Calculated properties

Within r²SCAN+SOC, MgPtIn [#216] (remark: doubtful: it includes the strain energy of another functional's geometry) is found to have a formation energy of -0.7 eV/atom.